DFT results

1. Sr2AgAu4Si3 in P-4m2, #115: r²SCAN real permittivity ε′ at 633 nm -3.6, optical dielectric constant (imaginary part, 633 nm) 17
2. Zr4CoBi in P21/m, #11: r²SCAN real permittivity ε′ at 633 nm 7.1, optical dielectric constant (imaginary part, 633 nm) 22
3. Ti2FeRh in P4/mmm, #123: r²SCAN real permittivity ε′ at 633 nm 1.7, optical dielectric constant (imaginary part, 633 nm) 21
4. Ba2MgSbO6 in Fm-3m: r²SCAN real permittivity ε′ at 633 nm 1.8, optical dielectric constant (imaginary part, 633 nm) 0.21
5. ScNi2In in Fm-3m: r²SCAN real permittivity ε′ at 633 nm -3.2, optical dielectric constant (imaginary part, 633 nm) 14
6. TiV in P4/nmm, #129: r²SCAN real permittivity ε′ at 633 nm 4.8, optical dielectric constant (imaginary part, 633 nm) 18
7. ZrPS in Immm: r²SCAN real permittivity ε′ at 633 nm 15, optical dielectric constant (imaginary part, 633 nm) 4.5
8. Mg2Ag5Au5 in C2/m: r²SCAN real permittivity ε′ at 633 nm -16, optical dielectric constant (imaginary part, 633 nm) 4.9
9. Pr8B7Cl7 in P-1, #2: r²SCAN real permittivity ε′ at 633 nm 3.8, optical dielectric constant (imaginary part, 633 nm) 8.7
10. TiTaCu2Si4 in P4mm: r²SCAN real permittivity ε′ at 633 nm 4.4, optical dielectric constant (imaginary part, 633 nm) 31
11. Mg3Ag2In3 in R32, #155: r²SCAN real permittivity ε′ at 633 nm -22, optical dielectric constant (imaginary part, 633 nm) 34
12. Ru3PtAl4 in R-3m: r²SCAN real permittivity ε′ at 633 nm 4.8, optical dielectric constant (imaginary part, 633 nm) 8.7